{"formula": "CrV2WN4", "sg": "Cmmm, orthorhombic", "xc": "HSE06", "calculated band gap [eV]": 0.00}
{"formula": "TiMn2Se6", "sg": "P-3m1", "case": "on the lattice of TiMn2S6", "xc": "HSE06", "calculated band gap [eV]": 0.00}
{"formula": "ordered TiSe1.5Te0.5", "sg": "P3m1, trigonal", "case": "cell parameters taken from Mo2Se3Te", "xc": "HSE06", "calculated band gap [eV]": 0.00}
{"formula": "C10H15N3O8", "sg": "P1, triclinic", "xc": "DD-RSH-CAM", "calculated band gap [eV]": 8.15}
{"formula": "4Hc-TaSe2", "sg": "P6_3mc, hexagonal", "case": "(0001) in-plane biaxial strain of +1%", "xc": "HSE06+D3(BJ)", "calculated band gap [eV]": 0.00, "observed": "unstrained TaSe2 (2H, P63/mmc): band gap 0 eV (a metal, no gap)"}
{"formula": "SnO2", "sg": "I-42d, tetragonal", "xc": "HSE06", "calculated band gap [eV]": 4.12, "observed": "SnO2 (phase not stated): band gap 3.6 eV (bulk, approximate)"}
{"formula": "Hg5Se4Te", "sg": "R3m", "case": "-1.5% biaxial strain in the (0001) plane", "xc": "HSE06", "calculated band gap [eV]": 0.00}
{"formula": "CdSr2PtO5", "sg": "Immm", "xc": "vdW-DF2", "calculated band gap [eV]": 0.00}
{"formula": "SrGeP2O8", "sg": "C2/m, monoclinic", "case": "(001) in-plane biaxial strain of -2.4%", "xc": "DD-r²SCANH", "calculated band gap [eV]": 8.82}
{"formula": "AlNiMg2", "sg": "P6_3/mmc, hexagonal", "case": "under uniaxial strain of -1.5% in the [1-100] direction", "xc": "AM05", "calculated band gap [eV]": 0.00}
{"formula": "HfNiGe", "sg": "P-62m", "xc": "PBEsol+DMFT", "calculated band gap [eV]": 0.00}
{"formula": "V2NbP", "sg": "Cmcm, orthorhombic", "case": "(001) in-plane biaxial strain of -1%", "xc": "r²SCAN", "calculated band gap [eV]": 0.00}
{"formula": "pyrochlore-type Zr2La2O7", "case": "(111) in-plane biaxial strain of +1.2%", "xc": "RS-DDH", "calculated band gap [eV]": 6.18}
{"formula": "rock-salt TaC", "sg": "Fm-3m", "case": "-3.6% biaxial strain in the (111) plane", "xc": "GW (G0W0@PBEsol)", "calculated band gap [eV]": 0.00}
{"formula": "C10H10O4Te2", "sg": "P-1", "case": "at 0.5 GPa", "xc": "r²SCAN+D4+SOC", "calculated band gap [eV]": 2.64}
{"formula": "Ga2S2Te", "sg": "R-3m", "case": "-3% biaxial strain in the (0001) plane", "xc": "HSE12", "calculated band gap [eV]": 0.00}
{"formula": "Hg3Mg2CaO6", "sg": "C2/m, monoclinic", "xc": "GW (G0W0@PBE)", "calculated band gap [eV]": 3.32}
{"formula": "NbI5", "sg": "P-1, triclinic", "case": "pressure: 2 GPa", "xc": "HSE06+D3(BJ)", "calculated band gap [eV]": 1.07, "observed": "NbI5 (phase not stated) at ambient pressure: band gap 1.0 eV"}
{"formula": "WSrBa2S6", "sg": "C2/m, monoclinic", "xc": "HSE06", "calculated band gap [eV]": 1.09}
{"formula": "SbI3Cl8", "sg": "P-1, triclinic", "xc": "PBEsol+D3(BJ)", "calculated band gap [eV]": 1.07}
{"formula": "Pt2Mn", "sg": "I4_1/amd, tetragonal", "xc": "OFR2", "calculated band gap [eV]": 0.00}
{"formula": "AlCuPd2", "sg": "Fm-3m, cubic", "xc": "LDA (VWN)", "calculated band gap [eV]": 0.00}
{"formula": "B4NP2As", "sg": "Pmm2, orthorhombic", "xc": "HSE06", "calculated band gap [eV]": 1.05}
{"formula": "delafossite AgInO2", "sg": "R-3m", "xc": "BLYP+D3", "calculated band gap [eV]": 0.38, "observed": "band gap 1.9 eV (α, delafossite)"}
{"formula": "Zn2PbSrCl8", "sg": "I-4, tetragonal", "case": "cell parameters taken from SrCaZn2Cl8", "xc": "LDA", "calculated band gap [eV]": 4.10}
{"formula": "Cd8SeS3Te4", "sg": "Pm, monoclinic", "case": "pressure: 4 GPa", "xc": "HSE12s", "calculated band gap [eV]": 0.98}
{"formula": "BaTaAs2", "sg": "P63/mmc", "xc": "vdW-DF2", "calculated band gap [eV]": 0.00}
{"formula": "ReV2S3Se3", "sg": "Cm, monoclinic", "case": "cell parameters taken from Mo2ReS3Se3", "xc": "rVV10", "calculated band gap [eV]": 0.00}
{"formula": "FeIr2Al4", "sg": "P4/mmm", "xc": "r²SCAN", "calculated band gap [eV]": 0.00}
{"formula": "C18H14O2S2", "sg": "P-1, triclinic", "xc": "HSE06+D3(BJ)", "calculated band gap [eV]": 1.34}
{"formula": "Pd5Ti3", "sg": "P4/mmm, tetragonal", "case": "+2.4% [100] uniaxial strain, lateral dimensions fixed", "xc": "HSE03", "calculated band gap [eV]": 0.00}
{"formula": "CrMoSb4", "sg": "Cm, monoclinic", "case": "(001) in-plane biaxial strain of +2.4%", "xc": "HSE06", "calculated band gap [eV]": 0.00}